Simulation summary

- Al₂InB₃P₃Sb₃ in P31m, no. 157: PBEsol+D3 excess enthalpy over a mechanical mixture of P3m1 InBPSb and P3m1 AlBPSb -5.980 meV atom⁻¹